First-principles data

WC run on SbAgSe2 (R-3m) finished: DOS within ~0.2 eV of EF = 0.092 states/eV per atom
HSE06+D3(BJ) run on C3H5N9 (P-1), at 3 GPa finished: calculated minimum direct band gap = 4.417 eV
PET-MAD-S 1.6 (machine-learned potential) run on MgHg2Zn3Se6 (Pmm2) finished: average volume per atom = 25.5 Å3/atom
r2SCAN0 run on SO2Cl2 (Fdd2) finished: calculated minimum direct band gap = 6.668 eV
PBEsol run on MnFe3Pd (I4mm) (remark: doubtful) finished: DOS within ~0.2 eV of EF = 1.140 states/eV per atom
r2SCAN run on Fe3CoPdIr (P3m1) finished: DOS within ~0.2 eV of EF = 0.762 states/eV per atom, spin polarisation near the Fermi level = -66.36 %, largest local spin magnetic moment μ_spin = 3.123 μ_B, orbital moment m_orb of the most strongly magnetic element = 0.078 μ_B
MACE-MPA-0 (machine-learned potential) run on Fe2Rh2Pd3 (R3m) (remark: without LO-TO splitting) finished: maximum zone-center phonon frequency (no LO-TO splitting) = 260 cm-1
HSE06 run on GaAl2C (R-3m) (remark: doubtful: it includes the strain energy of another functional's geometry) finished: formation energy = -0.04 eV/atom
PET-OMat-S (machine-learned potential) run on Cd4ZnHgSe5Te (Cm), uniaxial strain ε = +3% along [001] finished: average volume per atom = 30.2 Å3/atom
SCAN+rVV10 run on MgCu2SiSSe3 (Cm) finished: directional harmonic mean hole mass ⟨1/mh*⟩⁻¹ = 0.518 m₀
r2SCAN-L run on Hf4InC2Sb (P-6m2), at 2.5 GPa (remark: doubtful: the average over energy may be far from the value at the Fermi level itself, and can even change the other way) finished: DOS within ~0.2 eV of EF = 0.354 states/eV per atom
PBEsol run on Y3PdNiCuSi3 (P-6) finished: DOS within ~0.2 eV of EF = 0.318 states/eV per atom, modulus of rigidity (Hill average) = 61.20 GPa, Hill-averaged Young's modulus = 156.3 GPa, elastic stiffness constant C11 = 178.3 GPa, elastic stiffness constant C12 = 71.04 GPa, elastic stiffness constant C13 = 90.38 GPa
SevenNet-0 (machine-learned potential) run on BaSr5Au4Zn4As8 (C2/m), at p = 1 GPa finished: average volume per atom = 24.7 Å3/atom
HSE06+D3 run on InGa3Te2Se2 (Cm), -2% uniaxial strain along [010] finished: calculated Eg = 1.14 eV
WC run on ZrScFe7 (Cm) finished: total magnetic moment per atom = 1.59 μ_B/atom
MACE-MPA-0 (machine-learned potential) run on Mo3Co4Ni5 (P4/mmm) finished: lowest Γ-point phonon frequency excluding acoustic modes (imaginary reported as negative) = 85.42 cm-1